DFT results

product complex (PC) for the ligand exchange MoF6(g) + GeH4(g) → MoHF5(g) + GeH3F(g), singlet state / ωB97X-D3(BJ) / r(Ge–F) for the bond made in the reaction: 1.81 Å / Mayer bond order of the new Ge–F bond made by the reaction: 0.67